r2SCAN meta-GGA run on CaGeWO6 in P-31c, trigonal finished: Ge quadrupolar coupling constant CQ (absolute value) = 2.14 MHz, highest NQR transition frequency for Ge = 0.356 MHz, Vzz(W) = 11.5 ×10²¹ V/m², electric field gradient asymmetry η at the tungsten nucleus = 0.00, Vzz(O) = 4.02 ×10²¹ V/m², electric field gradient asymmetry η at the oxygen nucleus = 0.64
r2SCAN meta-GGA run on YAg2Zn3 in P6/mmm finished: Zn quadrupolar coupling constant CQ (absolute value) = 9.27 MHz, highest NQR transition frequency for Zn = 2.59 MHz